DFT results

α-YC₂, tantalum on the yttrium site (Ta_Y), 1 in 8 by PBEsol => average DOS within approximately ±0.4 eV of the Fermi level 0.256 states/eV per atom
Sr2MgAg (space group Fm-3m) by HSEsol => average DOS within approximately ±0.4 eV of the Fermi level 0.724 states/eV per atom